PBEsol run on CdZn4Se3Te2 (Cm) finished: cell volume per atom = 25.5 Å³ per atom
GAM run on AuBe5-type Ni5U, (001) plane strained biaxially by +1% finished: cell volume per atom = 13.3 Å³ per atom
PBEsol run on AgErTe2 (P-421m, No. 113) finished: cell volume per atom = 28.3 Å³ per atom
r2SCAN run on Ga4CdP4Se (R3m, No. 160) finished: cell volume per atom = 21.6 Å³ per atom
PBEsol run on VBa2O3H (Immm, No. 71) finished: cell volume per atom = 14.4 Å³ per atom
PET-MAD-S 1.6 (machine-learned potential) run on Au2Cs3Cl3IBr (I-4m2, No. 119) finished: cell volume per atom = 39.2 Å³ per atom
r²SCAN+D3(BJ) run on AuAsS (Pca21, No. 29), (001) plane strained biaxially by +1.5% finished: cell volume per atom = 22.3 Å³ per atom
GFN1-xTB (tight binding) run on Ga6NP5 (P3m1) finished: cell volume per atom = 21.0 Å³ per atom